ωB97X-D3(BJ) run on gaseous ZnMe(OiPr), name: isopropoxo(methyl)zinc finished: Zn Hirshfeld charge = 0.53 e, sum of Hirshfeld atomic charges over the CH3 ligand = -0.20 e, Hirshfeld charge on the isopropoxide ligand = -0.33 e
ωB97M-V//ωB97X-D3(BJ) run on OAc⁻ + Cu(OAc) fragmentation channel in DEA to gaseous Cu(OAc)2 (remark: not checked against measurements) finished: thermodynamic threshold (T = 0 K) = 0.38 eV